Calculated properties

Formula, Case, Theory, Remark, Bader charge of the attacked Si [e], Bader charge of the leaving C [e], Bader charge of the molecule's Br [e], Bader charge of the transferred H [e]
H-free amorphous silicon oxycarbide with 9 at.% C (Si42C10O64 model), "reaction Si-C + HBr → Si-Br + H-C of one molecule with one Si-C bond, at one 1.97 Å bond picked for a low product, with the attacked Si bonded to 3 O and 1 C, and the leaving C to 4 Si at angles of 100°, 110° and 111° to the bond, with the molecule beside it, before it reacts", r²SCAN+rVV10, the glass is a bond-switching model, 3.12, -2.72, -0.17, 0.18